{"formula": "Cu4Mg4LaCa", "sg": "P-1, triclinic", "xc": "PET-OMat-S (machine-learned potential)", "arithmetic mean of the Voigt and Reuss shear moduli [GPa]": 19.01, "Hill-averaged Young's modulus [GPa]": 50.28, "Poisson's ratio (Hill)": 0.323, "longitudinal sound speed in the polycrystalline material [km/s]": 4.227, "shear sound speed (polycrystalline) [km/s]": 2.163, "Debye temperature derived from elastic moduli [K]": 258.7}
{"formula": "AlGaNi2Sr", "sg": "I-4m2, tetragonal", "xc": "MACE-MPA-0 (machine-learned potential)", "arithmetic mean of the Voigt and Reuss shear moduli [GPa]": 30.46, "Hill-averaged Young's modulus [GPa]": 79.27, "C11 [GPa]": 105.3, "C12 [GPa]": 41.02, "C13 [GPa]": 53.22, "C33 [GPa]": 92.72}
{"formula": "RbPbBi", "sg": "P63mc", "xc": "LDA", "arithmetic mean of the Voigt and Reuss shear moduli [GPa]": 11.85, "Hill-averaged Young's modulus [GPa]": 30.57, "C11 [GPa]": 40.47, "C12 [GPa]": 20.51, "C13 [GPa]": 16.86}
{"formula": "PbPtTi", "sg": "F-43m, cubic", "xc": "PBEsol", "arithmetic mean of the Voigt and Reuss shear moduli [GPa]": 46.39, "Hill-averaged Young's modulus [GPa]": 125.0, "C11 [GPa]": 189.2, "C12 [GPa]": 110.2, "C44 [GPa]": 51.65}